With HSE06+D3(BJ), we obtain for Pt2S3Te (#156) (under biaxial strain of -1.5% in the (0001) plane) (remark: doubtful: it relaxed to a cell whose proportions differ from the given one's by over 8%) a softest optical mode frequency at q = 0 (negative if unstable) of 48.45 cm^-1.